At the ωB97M-V/SMD//B3LYP-D4 with no outer waters level, the aqueous species Ge(HO2)(OH)4⁻ (trigonal bipyramidal, singlet, ligand bound by 1 O, protonated at O; ligand, in any protonation state: peroxide) shows a ligand O–Ge Wiberg bond order of 0.50, a lowest Ge–OH WBI of 0.62 and a largest Ge–O(hydroxo) Wiberg bond index of 0.70.